- Sc (single atom) / free-standing pristine 1L GaSe, where it lands: r2SCAN+rVV10 q_Bader(Sc) 1.55 e, μ_Sc (Hirshfeld) 0.33 μB, total magnetic moment 1 μB, shortest Sc–Se distance d_min 2.56 angstrom, shortest Sc–Ga distance d_min 2.60 angstrom
- intermetallic IrAl (Pm-3m), scandium diffusion by exchange with a vacancy, on Ir's site, paired with a vacancy of Ir: DFT (r2SCAN) QTAIM (Bader) net atomic charge of Sc at the saddle point 1.56 e, magnetic moment of Sc at the transition state 0 μB, saddle-point relaxation volume 10.3 Å³, minimum Sc-Ir distance at the transition state 2.40 angstrom, minimum Sc-Al distance at the transition state 2.78 angstrom